Simulation summary

According to PBEsol, the band of the symmetric Hf-N stretch of N bonded to two C and Hf (mixed with the rock of CH3 bonded to N; one mode per cell) at the reacting site after the step Si-H* + Hf(NMe2)4 → Si-Hf(NMe2)3* + HNMe2 on Si0.5Ge0.5(100)-(2×1):H (one H bonded to each dimer atom) (lateral cell size 1.2 nm²) (remark: not checked against measurements; one random arrangement of the alloy; the product may have lower forms) has a surface-normal component of the infrared intensity per cell of 2.8 km/mol.

At the rev-vdW-DF2//r2SCAN+rVV10 level, the etch step *In + *OH + HCl(g) → *In-Cl + H2O(g) (HCl turning OH into H2O, with its Cl going to In; once the site has reacted with 1 HCl) on bare amorphous InGaZnO4 (1.16 nm² cell) (remark: not checked against measurements; one patch of a glass that a learned potential made; the reference surface relaxed to a lower form) shows an adsorption energy before reaction (negative if bound) of -0.59 eV.

According to r2SCAN+rVV10 with HSE06 band edges, Sr on Sn's site in α-SnO (P4/nmm) (remark: this method missed its lab check) has a sole stable charge state of 0.00 e.

According to r2SCAN + a Boltzmann size-effect model, In2IrLi (Fm-3m, cubic) (single-crystalline, specularity parameter p = 0, average over crystal orientations) (remark: not checked against measurements; its bulk resistivity comes from a calculation that missed its lab check) has a line resistivity at 295 K (5 nm CD, aspect ratio 1) of 27.9 uOhm cm, a line resistivity at 295 K (10 nm CD, aspect ratio 1) of 18.4 uOhm cm, a line resistivity at 295 K (20 nm CD, aspect ratio 1) of 13.5 uOhm cm and a line resistivity at 295 K (50 nm CD, aspect ratio 1) of 10.7 uOhm cm.